SevenNet-l3i5 (machine-learned potential) gives YNi2B2C [I4/mmm] (+3% shear strain between [001] and [100]) an energy difference ΔE with respect to the unstrained lattice of 1.378 meV atom⁻¹ and a shear component of the stress tensor of 1.375 GPa.
MACE-MPA-0 (machine-learned potential) predicts that wurtz-stannite Cu2ZnSiS4 (-0.75% uniaxial strain along [001]) has an energy difference ΔE with respect to the unstrained lattice of 0.394 meV atom⁻¹ and an applied uniaxial stress (σ > 0 for tension) of -0.913 GPa.
PET-MAD-S 1.6 (machine-learned potential) gives ZnGaAsS [R3m] (-1.6% biaxial strain in the (0001) plane) an energy difference ΔE with respect to the unstrained lattice of 5.299 meV atom⁻¹ and an average in-plane stress (tensile positive) of -2.518 GPa.
PBEsol predicts that Cd3Hg2SSe4 [R3m] (+2% uniaxial strain along [0001], other dimensions held) has an energy difference ΔE with respect to the unstrained lattice of 2.558 meV atom⁻¹ and an applied uniaxial stress (σ > 0 for tension) of 1.623 GPa.
r2SCAN gives CoCu6Al7 [P2/m] (-1.5% biaxial strain in the (001) plane) an energy difference ΔE with respect to the unstrained lattice of 3.337 meV atom⁻¹ and an average in-plane stress (tensile positive) of -3.038 GPa.
EAM (force field) gives MoAu5 [P-62m] (+2% biaxial strain in the (0001) plane, other dimensions held) an energy difference ΔE with respect to the unstrained lattice of 13.84 meV atom⁻¹ and an average in-plane stress (tensile positive) of 6.103 GPa.
PET-OMat-S (machine-learned potential) gives Nb3Mn5Co3Zn [P3m1] (+0.75% uniaxial strain along [0001]) an energy difference ΔE with respect to the unstrained lattice of 0.559 meV atom⁻¹ and an applied uniaxial stress (σ > 0 for tension) of 1.768 GPa.
PET-MAD-S 1.6 (machine-learned potential) gives Sc2S2Te [Immm] (+3% biaxial strain in the (001) plane, other dimensions held) an energy difference ΔE with respect to the unstrained lattice of 21.15 meV atom⁻¹ and an average in-plane stress (tensile positive) of 4.172 GPa.
PET-MAD-S 1.6 (machine-learned potential) predicts that NbWMn4 [P-3m1] (+3% biaxial strain in the (0001) plane) has an energy difference ΔE with respect to the unstrained lattice of 20.07 meV atom⁻¹ and an average in-plane stress (tensile positive) of 7.845 GPa.
BEEF-vdW gives CdTl4P4Se [R3m] (+3.6% uniaxial strain along [1-100]) an energy difference ΔE with respect to the unstrained lattice of 6.268 meV atom⁻¹ and an applied uniaxial stress (σ > 0 for tension) of 1.932 GPa.
rigid-ion Morse (force field) gives gahnite (ZnAl2O4) (-1% uniaxial strain along [110]) an energy difference ΔE with respect to the unstrained lattice of 0.720 meV atom⁻¹ and an applied uniaxial stress (σ > 0 for tension) of -2.511 GPa.
PBEsol predicts that V2FeCo3 [C2] (+3% biaxial strain in the (001) plane) (remark: doubtful) has an energy difference ΔE with respect to the unstrained lattice of 24.74 meV atom⁻¹.
MACE-MPA-0 (machine-learned potential) gives WCo4NiSi9 [R3m] (-1.2% uniaxial strain along [1-100]) an energy difference ΔE with respect to the unstrained lattice of 1.094 meV atom⁻¹ and an applied uniaxial stress (σ > 0 for tension) of -2.199 GPa.
AM05 gives ordered SnS0.75Te0.25 [Amm2] (+1.6% biaxial strain in the (100) plane) an energy difference ΔE with respect to the unstrained lattice of 3.753 meV atom⁻¹ and an average in-plane stress (tensile positive) of 1.337 GPa.
HSE06 gives chalcopyrite AgGaS2 (+1.6% biaxial strain in the (110) plane) (remark: doubtful: two programs disagree under PBEsol) an energy difference ΔE with respect to the unstrained lattice of 3.481 meV atom⁻¹.
MACE-MPA-0+D3(BJ) (machine-learned potential) gives C4H9PO4S [Pc] (+3% uniaxial strain along [001], other dimensions held) an energy difference ΔE with respect to the unstrained lattice of 0.745 meV atom⁻¹ and an applied uniaxial stress (σ > 0 for tension) of 0.715 GPa.
PBEsol gives Na2SiMoN4 [I-4] (+4.5% biaxial strain in the (001) plane) an energy difference ΔE with respect to the unstrained lattice of 17.17 meV atom⁻¹ and an average in-plane stress (tensile positive) of 4.348 GPa.
SevenNet-0+D3(BJ) (machine-learned potential) predicts that Al2TaNbO8 [Cm] (-3% biaxial strain in the (100) plane) has an energy difference ΔE with respect to the unstrained lattice of 21.36 meV atom⁻¹ and an average in-plane stress (tensile positive) of -9.612 GPa.
SevenNet-0+D3(BJ) (machine-learned potential) gives SnGeSSe3 [P3m1] (+0.8% biaxial strain in the (0001) plane) an energy difference ΔE with respect to the unstrained lattice of 1.086 meV atom⁻¹ and an average in-plane stress (tensile positive) of 0.896 GPa.
LDA predicts that YMnFeGe2 [I-4m2] (+1.5% biaxial strain in the (001) plane) has an energy difference ΔE with respect to the unstrained lattice of 4.640 meV atom⁻¹ and an average in-plane stress (tensile positive) of 3.168 GPa.
SevenNet-l3i5 (machine-learned potential) predicts that Co2PtNi [Amm2] (-4.5% biaxial strain in the (100) plane) has an energy difference ΔE with respect to the unstrained lattice of 76.33 meV atom⁻¹ and an average in-plane stress (tensile positive) of -25.55 GPa.
revTPSS gives ordered Ge0.5Sn0.5Te [P4/mmm] (+4.5% shear strain between [001] and [110]) an energy difference ΔE with respect to the unstrained lattice of 3.648 meV atom⁻¹ and a shear component of the stress tensor of 0.878 GPa.
PET-OMAD-S+D3(BJ) (machine-learned potential) gives MgZn7O8 [Cm] (+0.8% biaxial strain in the (100) plane) an energy difference ΔE with respect to the unstrained lattice of 0.717 meV atom⁻¹ and an average in-plane stress (tensile positive) of 1.256 GPa.
MACE-MPA-0 (machine-learned potential) predicts that Ga4NP3 [P3m1] (+2% uniaxial strain along [1-100], other dimensions held) has an energy difference ΔE with respect to the unstrained lattice of 2.774 meV atom⁻¹ and an applied uniaxial stress (σ > 0 for tension) of 2.297 GPa.